Simulation summary

At the rVV10 level, MoTaS3Se in P-3m1 shows a mean density of states in a window of roughly ±0.4 eV centred on EF of 0.343 states/eV per atom.

According to DFT-PBEsol, Ga9In2Ag in P4/mmm has a mean density of states in a window of roughly ±0.4 eV centred on EF of 0.377 states/eV per atom.

According to MS-B86bl, ZnCu2Au in P4/mmm has a mean density of states in a window of roughly ±0.4 eV centred on EF of 0.306 states/eV per atom.

At the DFT-PBEsol level, Cd substituting for Cu in PtCuZn3 in C2/c (1 in 6) shows a mean density of states in a window of roughly ±0.4 eV centred on EF of 0.287 states/eV per atom.

At the hybrid DFT (HSE06) level, Sn2Mn6CN in C2/m (remark: doubtful: it relaxed to a cell whose proportions differ from the given one's by over 8%) shows a mean density of states in a window of roughly ±0.4 eV centred on EF of 0.217 states/eV per atom, a spin polarization P close to the Fermi level of 19.12 %, a maximum spin magnetic moment on a single atom of 4.159 μB and an alloy formation enthalpy from the Cmcm parent compounds Mn3SnN and Mn3SnC of -2.200 meV/atom.

According to BEEF-vdW, USeTe in Pnma has a mean density of states in a window of roughly ±0.4 eV centred on EF of 1.517 states/eV per atom, a spin polarization P close to the Fermi level of 91.33 % and a maximum spin magnetic moment on a single atom of 2.175 μB.

At the HISS level, Cd substituting for Pd in Be12Pd in I4/mmm (1 in 4) shows a mean density of states in a window of roughly ±0.4 eV centred on EF of 0.159 states/eV per atom.

According to DFT-PBEsol, V2Te3 in R-3 (remark: not the ground state) has a mean density of states in a window of roughly ±0.4 eV centred on EF of 0.958 states/eV per atom, a spin polarization P close to the Fermi level of 60.00 %, a max. Γ phonon freq. (computed cell) of 242.1 cm-1 and a maximum spin magnetic moment on a single atom of 1.940 μB.